Computed values

Compound & Case & Method & Remark & Result \\
\hline
amino-functionalized (001) facet of monoclinic-phase HfO$_{2}$, carrying 3.8 NH$_{2}$ bridges and 3.8 OH bridges per nm² & O atom (in ClMoO2; bonded to Mo) of the adsorbed product of the step N-H* + MoO2Cl2 → N-MoO2Cl* + HCl, coverage 0.95 per nm² & PBEsol ΔSCF on r2SCAN+rVV10 geometries & its lab check passed, but had no case like this; the surface is metastable, as it has a lower form; the product may have lower forms & O 1s XPS binding energy referred to the vacuum level of the surface before adsorption and calibrated to a single measured peak 535.19 eV; E$_{B}$(O 1s) − E$_{B}$(substrate O 1s) 0.38 eV \\
gaseous S(OH)2 & name: dihydroxosulfur & CCSD(T)//ωB97X-D3(BJ) & not checked against measurements & ionisation energy (vertical) 9.39 eV; ionization energy (adiabatic) 8.88 eV \\
amorphous Al$_{2}$O$_{3}$ with 7.2 OH/nm² & MoCl5 adsorbed on a full inhibitor layer of acetylacetone (enol) (bound by Hacac + OH* → C5H7O2* + H2O; 3.6 per nm²), less one molecule per cell,, 1.11 nm² cell & HSE06-D3(BJ)//r2SCAN+rVV10 & not checked against measurements; a better pose may have been missed; one patch of a glass that a learned potential made; the adsorbed precursor has a lower state, perhaps behind a barrier; the slab has a lower form & adsorption energy of the intact molecule, negative when bound -0.74 eV \\
gaseous HfOBr⁻ & singlet, anion of: bromooxohafnium & ωB97X-D3(BJ) & - & distance between the hafnium and oxygen atoms 1.765 angstrom; distance between the hafnium and bromine atoms 2.602 angstrom; Br–Hf–O angle 118 ° \\
dissociation of InCl$_{2}$(PH$_{3}$) into InCl(PH$_{3}$) and Cl in the gas phase & - & ωB97M-V//ωB97X-D3(BJ) & not checked against measurements & bond dissociation energy (BDE) at 0 K 2.13 eV \\
Ti-doped m-ZrO$_{2}$ (P21/c), 6.25 cat% Ti & clamped to the polar phase's (001) plane at -3% biaxial strain, in its own lowest orientation, one quasi-random Zr30Ti2O64 cell & DFT (r2SCAN) & not checked against measurements & film energy relative to the polar orthorhombic phase (Pca2_1) film -47.9 meV per formula unit \\
gaseous NHMe & name: methylaminyl radical & CCSD(T)//ωB97X-D3(BJ) & - & adiabatic electron affinity 0.44 eV \\
CF$_{3}$CF$_{2}$C(O)C(CF$_{3}$)$_{2}$ + F⁺ + 2e⁻ channel in the electron ionization of gas-phase C$_{6}$F$_{12}$O & parent molecule: perfluoro(2-methyl-3-pentanone) & PBE0-D3(BJ)//ωB97X-D3(BJ) & - & 0 K thermochemical threshold energy 21.65 eV \\
metathesis reaction SnCl$_{4}$(g) + SiH$_{3}$N(CH$_{3}$)$_{2}$(g) → Sn(N(CH$_{3}$)$_{2}$)Cl$_{3}$(g) + SiH$_{3}$Cl(g) & - & transition-state theory with Eckart tunneling on r2SCAN-D4//ωB97X-D3(BJ) & not checked against measurements & log10 of the high-pressure-limit rate constant (cm³ molecule⁻¹ s⁻¹) at 100 °C -20.2; log10 of the high-pressure-limit rate constant (cm³ molecule⁻¹ s⁻¹) at 200 °C -19.2; log10 of the high-pressure-limit rate constant (cm³ molecule⁻¹ s⁻¹) at 300 °C -18.6; log10 of the high-pressure-limit rate constant (cm³ molecule⁻¹ s⁻¹) at 400 °C -18.1 \\
reaction Ta((CH3)3CNH2)N* → TaN* + (CH3)3CNH2* on N-terminated ε-TaN(10-11) & - & rev-vdW-DF2 & this method missed its lab check & energy barrier for the surface reaction from the adsorbed initial state 1.66 eV \\
(Sc + Sb)-doped rutile TiO$_{2}$ (8-f.u. cell, Ti sites substituted with 2 Sc and 2 Sb) & lowest arrangement found, stress-free, space group C2/m, the ideal rutile cell's axes a ≤ b & DFT (LDA) & the same calculation in PBEsol on the r2SCAN+rVV10 structure missed its lab check & high-frequency dielectric constant along a 5.68; b-axis optical permittivity 5.68; c-axis electronic dielectric constant 6.36 \\
the aqueous conversion of [Cu(C5H7O2)(H2O)] (distorted T-shaped, singlet, ligand bound by 2 carbonyl O) to [Cu(C5H7O2)(H2O)2] (T-shaped, singlet, ligand bound by 1 C) & balanced by liquid water; ligand, in any protonation state: acetylacetonate & r2SCAN-D4/SMD//B3LYP-D4 with no outer waters & not checked against measurements & standard Gibbs free energy change at 25 °C 22.4 kJ mol⁻¹ \\
C–B bond scission in BC* to give C* and B* on Si-terminated NbSi$_{2}$(10-12) & - & RPBE//rev-vdW-DF2 & not checked against measurements & reaction energy at infinite separation of the adsorbed species 0.47 eV \\
CH$_{3}$CHC on the Al-terminated (110) surface of Al$_{3}$Ti & - & optB88-vdW//rev-vdW-DF2 & the same calculation in rev-vdW-DF2 missed its lab check & formation energy w.r.t. CH$_{4}$(g) + H$_{2}$(g) 2.76 eV \\
bare Cu(111) & Cl atom (bonded to Zn, and to Cu of the surface; one of 2 alike) of intact adsorbed ZnCl2, coverage 1.14 per nm² & RPBE ΔSCF on r2SCAN+rVV10 geometries & its lab check passed, but had no case like this; at best metastable, as a reacted form is lower & Cl 2p3/2 binding energy (referenced to the Fermi level, calibrated to one measured line) 198.03 eV \\
RuH(PF$_{2}$)$_{2}$* dissociation into RuH(PF$_{2}$)* and PF$_{2}$* on Ru(0001) & - & harmonic transition-state theory on optB88-vdW//rev-vdW-DF2 & the same calculation in rev-vdW-DF2 missed its lab check on barriers; an earlier saddle may be higher & log10(k$_{f}$/s⁻¹) at 200 °C 7.5; log10(k$_{f}$/s⁻¹) at 300 °C 8.3; log10(k$_{f}$/s⁻¹) at 400 °C 8.9; 300 °C reverse rate constant per site at unit coverages, log10(k/s⁻¹) 8.1 \\
amorphous Ga-Zn oxide (Ga:Zn = 1:5) & O atom (bonded to 4 Zn; 3.09 Å from the defect) at an O vacancy (charge +2; the missing O was bonded to 1 Ga and 3 Zn; nearest metals Zn at 2.1 Å, Zn at 2.2 Å, Zn at 2.3 Å, Ga at 2.4 Å and Zn at 3.5 Å) & LAK on r2SCAN geometries & such values missed their lab check; a learned potential made the glass; includes a lasting rearrangement of the glass & nuclear quadrupole coupling constant C_Q of ¹⁷O 2.55 MHz \\
Nb(110)/wz-Al$_{0.67}$Sc$_{0.33}$N(0001)/Nb(110) heterostructure under short-circuit conditions & 8 cation planes thick, ordered alloy with zigzag chains of the rarer cation, bcc Nb strained to fit the film, abrupt single-domain model, at the interface that the polarization points away from & r2SCAN+rVV10 & not checked against measurements; the electrode is strained by up to 5.1% & number of contacts per unit area between film N and electrode Nb atoms 19.3 per nm²; smallest interatomic separation between film-side N and electrode-side Nb 2.06 angstrom; avg. contact length, film N to electrode Nb 2.36 angstrom; number of contacts per unit area between film Al and electrode Nb atoms 19.3 per nm²; smallest interatomic separation between film-side Al and electrode-side Nb 2.81 angstrom; avg. contact length, film Al to electrode Nb 3.07 angstrom \\
SiFCl$_{2}$ + Br⁺ + 2e⁻ channel in the electron ionization of gas-phase SiFCl$_{2}$Br & - & PBE0-D3(BJ)//ωB97X-D3(BJ) & not checked against measurements & 0 K thermochemical threshold energy 15.70 eV \\
bare Mo(110) & intact adsorbed WF6, coverage 0.89 per nm² & r2SCAN on r2SCAN+rVV10 geometries & partly dissociated, with a bond stretched by over 18%; at best metastable, as a reacted form is lower & electron work function (EWF) with adsorbate 5.42 eV \\
gas-phase dissociation Hf(NMe2)(OEt)⁺ → Hf(OEt) + NMe2⁺ & - & ωB97M-V//ωB97X-D3(BJ) & not checked against measurements; a ground state's spin is unsure; the ion is taken intact, though it has a lower isomer & energy of dissociation at 0 K 6.67 eV \\
a free-standing (111) film of 5 cation layers cut from polar orthorhombic (Pca21) Hf0.5Zr0.5O2 & polar axis c, Hf and Zr in alternate planes, at +1.5% biaxial strain, bare & r2SCAN+rVV10 & not checked against measurements & average cation Bader charge in cation layer 1 (counted from the positive polar surface) 2.63 e; average cation Bader charge in cation layer 2 (counted from the positive polar surface) 2.67 e; average cation Bader charge in cation layer 3 (counted from the positive polar surface) 2.67 e; average cation Bader charge in cation layer 4 (counted from the positive polar surface) 2.68 e; average cation Bader charge in cation layer 5 (counted from the positive polar surface) 2.65 e \\
amorphous In-Ga-Zn oxide (In:Ga:Zn = 4:2:3) & Ga atom (bonded to 5 O at 1.84 to 2.10 Å), defect-free, quenched sample 1 & HSE06 on r2SCAN geometries & such values missed their lab check; a learned potential made the glass; the sign means little, as η is near 1 & ⁷¹Ga NMR quadrupolar coupling parameter C_Q 8.6 MHz \\
Si–Ge bond cleavage in SiH(GeH$_{3}$)(SiH$_{3}$)-GeH$_{3}$ (a cluster model of SiGe) by HF$_{2}$⁻ in aqueous solution & 3 further explicit waters, etchant at 1 mol/L, associative path & PBE0-D3(BJ)/SMD//B3LYP-D4 & this method missed its lab check & ΔG$_{RC}$ relative to isolated reactants (T = 25 °C) 32.3 kJ mol⁻¹; free energy of the Si–F bond-forming transition state TS1 relative to the isolated reactants at 25 °C 67.4 kJ mol⁻¹; Gibbs free energy of the first intermediate (adduct) relative to the separated reactants at 25 °C 63.4 kJ mol⁻¹; G(INT2) − G(separated reactants) at 25 °C (bond broken, new group on the center) 95.9 kJ mol⁻¹; Gibbs free energy change at 25 °C from the separated reactants to the third transition state (2 H transfers) 107.4 kJ mol⁻¹; Gibbs free energy change from the separated reactants to the product complex at 25 °C -3.5 kJ mol⁻¹ \\
gaseous CClI2 & name: chlorodiiodomethyl radical & binary-encounter-Bethe (BEB) theory on Hartree-Fock orbitals with an ωB97M-V threshold & not checked against measurements & k$_{ion}$ (Maxwellian electrons, k$_{BT}$ = 2 eV) 7.5e-16 m³/s; k$_{ion}$ (Maxwellian electrons, k$_{BT}$ = 3 eV) 5.1e-15 m³/s; k$_{ion}$ (Maxwellian electrons, k$_{BT}$ = 5 eV) 2.8e-14 m³/s; k$_{ion}$ (Maxwellian electrons, k$_{BT}$ = 10 eV) 1.2e-13 m³/s \\
Al-doped polar orthorhombic HfO$_{2}$ (Pca2₁) with Al on 6.25% of cation sites and charge-compensating vacancies on 1.56% of O sites & (001) film at +2% biaxial strain, one quasi-random Hf30Al2O63 cell & DFT (LDA) & not checked against measurements & computed bandgap energy (counting any defect levels) 3.67 eV \\
Al(acac)(CH3)2 adsorbed on Rh(211) & acac: acetylacetonate & detailed balance with unit sticking on r2SCAN+rVV10//rev-vdW-DF2 & the same calculation in rev-vdW-DF2 missed its lab check on binding energies; some starts fell apart, so it may be short-lived; the slab's lower magnetic state isn't used & desorption rate constant at 200 °C, log10(k/s⁻¹) -10.9; desorption rate constant at 300 °C, log10(k/s⁻¹) -5.7; desorption rate constant at 400 °C, log10(k/s⁻¹) -2.0 \\
L12 HfRh$_{3}$ & r2SCAN structure & PBEsol + Boltzmann transport with a constant relaxation time & the same calculation in r2SCAN missed its lab check on Hall coefficients for a constant mean free path & low-field ordinary Hall constant at 295 K (positive if hole-like) 1.96 ×10⁻¹⁰ m³/C \\
gas-phase negative ion formation via e⁻ + GeHCl → GeH + Cl⁻ & - & PBE0-D3(BJ)//ωB97X-D3(BJ) & not checked against measurements & 0 K thermochemical threshold energy 0.52 eV \\
amorphous InGaZnO4 of low density (5.53 g/cm³) & Ga atom (bonded to 5 O at 1.86 to 2.13 Å), defect-free, quenched sample 3 & DFT (r2SCAN) & such values missed their lab check; a learned potential made the glass & ⁷¹Ga NMR quadrupolar coupling parameter C_Q 15.8 MHz; EFG tensor asymmetry 0.26 \\
polar orthorhombic (Pca21) HfO$_{2}$ with Sc on 3.12% of the cation sites and F on 1.56% of the anion sites & stress-free, one quasi-random Hf31ScO63F cell, uniform polarization reversal with the polar and spacer layers swapping roles & r2SCAN+rVV10 & - & average anion displacement relative to the cations 0.566 angstrom; mean effective charge of an anion over its switching displacement -1.93 e \\
H-terminated 4H-SiC(0001) with bilayer steps & band of the C-H stretch of CH bonded to three Si (one mode per cell) at the reacting site before the step H* + H* → H2(g) (at an atom of a step's edge and the lower terrace's nearest (C-H and Si-H); with very narrow terraces), 2.6 nm² cell & DFT (PBEsol) & - & harmonic frequency ω 2947 cm^-1 \\